Simulation summary

A (11-20)-oriented surface of indium aluminum oxide (InAlO3) (space group R3m, no. 160) (thickness t = 6.5 Å) was studied in WC, where its ionization energy equals 6.6 eV.
A (0001)-oriented surface of α-quartz SiO2 (space group P3_221, no. 154) (thickness t = 7.3 Å) was studied in PBE, where its ionization energy equals 8.5 eV. Measurements on SiO2 (amorphous) find an ionisation energy of 9.4 eV.
Within HSE06, a (010)-oriented surface of anticotunnite Na2S (thickness t = 6.5 Å) is found to have an ionization energy of 4.8 eV.
Within rVV10, a two-dimensional (2D) nanosheet of aluminum nitride (AlN) (space group P-6m2, no. 187) (4-layer-thick film) (remark: doubtful) is found to have an ionization energy of 5.7 eV. Measurements on AlN (P63mc) find an ionisation energy of 9.5 eV (air-exposed epitaxial film, unchanged after sputter and anneal, synchrotron ARUPS).